crystal	system	functional	remark	result
atomic F adsorbed on Ru(0001) precovered with 15.7 Si per nm²	1.02 nm² cell	rev-vdW-DF2	the layer is metastable	net QTAIM charge on the adsorbate -0.87 e; ΔWF on adsorption 0.09 eV; ω_max of the adsorbate (harmonic) 623 cm-1
SiMe3(OEt) adsorbed on bare Mo(110)	coverage 0.89 per nm², intact	r²SCAN+rVV10	-	net atoms-in-molecules (Bader) charge on the adsorbate -0.14 e; adsorbate-induced work-function shift, Δφ -1.37 eV
BH2 adsorbed on Ir(111) with an F precoverage of 7.8 nm⁻²	1.03 nm² cell	rev-vdW-DF2	-	net QTAIM charge on the adsorbate 0.30 e; ΔWF on adsorption -0.20 eV; ω_max of the adsorbate (harmonic) 1812 cm-1
CHCHCHC(CH)CHC adsorbed on Rh(111)	-	rev-vdW-DF2	-	net QTAIM charge on the adsorbate -0.73 e; work function shift on adsorption at 1 adsorbate per 1.01 nm² -0.96 eV; ω_max of the adsorbate (harmonic) 3053 cm-1
NH2 on fully dehydroxylated α-quartz SiO2(0001), closed by siloxane bridges	coverage 0.70 per nm², intact	r²SCAN+rVV10	-	net atoms-in-molecules (Bader) charge on the adsorbate 0.00 e; adsorption-induced change in vacuum level, ΔE_vac 0.08 eV; absolute Hirshfeld spin moment of the adsorbate 0.97 μB
1,3-dimethylimidazol-2-ylidene adsorbed on Si(100)-(2×1), with one H on each dimer atom	coverage 0.85 per nm², intact	r²SCAN+rVV10	-	net atoms-in-molecules (Bader) charge on the adsorbate 0.04 e; adsorption-induced change in vacuum level, ΔE_vac -0.97 eV